r²SCAN predicts that an N vacancy near the interface of Si3N4 on the polar faces of Al0.25Ga0.75N (1.4 Å into the Al0.25Ga0.75N from interface 1, the metal face, (0001), of Al0.25Ga0.75N against Si3N4, total charge +1, reaction: the N vacancy + H2 → 2 H on its cations) (remark: one path at one site in one model; the start was held apart, and is no minimum; not checked against measurements) has a ΔE_rxn of -1.93 eV.
r²SCAN+rVV10 predicts that a slab model of the monoclinic ZrO₂ (001) surface (P21/c, free-standing, 12 cation layers) (bare) (remark: not checked against measurements) has an effective coordination number in cation layer 1 from the surface, averaged over both faces of 4.9, an effective coordination number in cation layer 2 from the surface, averaged over both faces of 6.3, an effective coordination number in cation layer 3 from the surface, averaged over both faces of 6.6, an effective coordination number in cation layer 4 from the surface, averaged over both faces of 6.7, an effective coordination number in cation layer 5 from the surface, averaged over both faces of 6.7 and an effective coordination number in cation layer 6 from the surface, averaged over both faces of 6.7.